Relaxed structures from a DFT study of Mo on W's site next to interstitial H in WSe2 (P63/mmc); 2H polytype, at the measured lattice

They can include metastable forms, forms that only their symmetry keeps from distorting, and reference structures, such as a clean host or a free molecule. Many lattices were held, and may come from another functional. Learned potentials proposed many of the starting structures, and made any amorphous part.

A supercell with the defect (1 H, 1 Mo, 80 Se and 39 W atoms, charge +1), relaxed in r2SCAN:
121
Lattice="6.564 -11.3692 0 3.282 0 12.96 -11.487 -8.5269 0" pbc="T T T"
Se -3.291 -18.95 1.571
Se -4.927 -16.108 1.563
Se -1.65 -16.108 1.57
Se -3.281 -13.263 1.569
Se -0.007 -13.267 1.569
Se 3.273 -13.265 1.569
Se -6.546 -13.249 1.554
Se -8.214 -10.419 1.563
Se -4.927 -10.416 1.569
Se -1.645 -10.418 1.572
Se 1.632 -10.429 1.569
Se 4.917 -10.426 1.567
Se -6.573 -7.582 1.571
Se -3.288 -7.577 1.572
Se -0.01 -7.581 1.564
Se 3.275 -7.61 1.554
Se -4.932 -4.74 1.571
Se -1.657 -4.736 1.569
Se 1.605 -4.725 1.555
Se -0.012 -1.891 1.568
W -4.935 -17.999 3.24
W -1.65 -18.002 3.24
W -6.555 -15.167 3.24
W -3.293 -15.158 3.24
W -0.008 -15.159 3.24
W -8.214 -12.301 3.24
W -4.916 -12.309 3.24
W -1.642 -12.316 3.24
W 1.632 -12.32 3.24
W 4.915 -12.316 3.24
W -9.854 -9.479 3.24
W -6.573 -9.479 3.24
W -3.289 -9.468 3.24
W 0 -9.468 3.24
W 3.275 -9.49 3.24
W -4.929 -6.636 3.24
Mo -1.642 -6.629 3.239
W 1.618 -6.644 3.24
H 3.275 -5.686 3.241
W -3.29 -3.789 3.24
W -0.026 -3.782 3.24
Se -3.291 -18.95 4.908
Se -4.926 -16.109 4.917
Se -1.649 -16.107 4.909
Se -3.281 -13.262 4.91
Se -0.006 -13.267 4.911
Se 3.274 -13.264 4.911
Se -6.545 -13.249 4.926
Se -8.213 -10.42 4.917
Se -4.926 -10.416 4.911
Se -1.645 -10.418 4.907
Se 1.633 -10.428 4.912
Se 4.918 -10.426 4.913
Se -6.572 -7.582 4.909
Se -3.287 -7.576 4.907
Se -0.009 -7.58 4.915
Se 3.276 -7.61 4.927
Se -4.931 -4.74 4.909
Se -1.656 -4.736 4.91
Se 1.605 -4.724 4.925
Se -0.011 -1.89 4.912
Se -1.64 -18.002 8.051
Se -3.281 -15.159 8.052
Se 0.001 -15.16 8.051
Se 3.282 -15.16 8.051
Se -4.922 -12.317 8.052
Se -1.64 -12.317 8.051
Se 1.642 -12.318 8.052
Se 4.923 -12.318 8.052
Se -6.564 -9.474 8.052
Se -3.282 -9.474 8.051
Se 0.001 -9.475 8.051
Se 3.282 -9.476 8.052
Se 6.565 -9.475 8.052
Se -4.923 -6.633 8.051
Se -1.641 -6.633 8.052
Se 1.641 -6.633 8.052
Se 4.923 -6.632 8.052
Se -0.001 -3.79 8.052
Se 3.282 -3.79 8.052
Se 1.641 -0.948 8.052
W -1.64 -16.107 9.72
W 1.642 -16.107 9.72
W -3.281 -13.264 9.72
W 0.001 -13.265 9.72
W 3.282 -13.265 9.72
W -4.922 -10.422 9.72
W -1.641 -10.422 9.72
W 1.641 -10.423 9.72
W 4.924 -10.423 9.72
W 8.206 -10.422 9.72
W -6.563 -7.58 9.72
W -3.282 -7.58 9.72
W 0 -7.58 9.72
W 3.282 -7.581 9.72
W 6.565 -7.58 9.72
W -1.641 -4.738 9.72
W 1.641 -4.738 9.72
W 4.923 -4.738 9.72
W 0 -1.896 9.72
W 3.282 -1.895 9.72
Se -1.64 -18.002 11.388
Se -3.281 -15.159 11.387
Se 0.001 -15.159 11.388
Se 3.283 -15.159 11.389
Se -4.922 -12.317 11.388
Se -1.639 -12.316 11.388
Se 1.642 -12.317 11.389
Se 4.924 -12.317 11.389
Se -6.563 -9.475 11.388
Se -3.281 -9.474 11.388
Se 0.001 -9.474 11.389
Se 3.283 -9.475 11.389
Se 6.565 -9.476 11.388
Se -4.922 -6.632 11.389
Se -1.64 -6.632 11.389
Se 1.641 -6.633 11.389
Se 4.924 -6.633 11.388
Se 0 -3.79 11.389
Se 3.282 -3.79 11.388
Se 1.642 -0.948 11.388
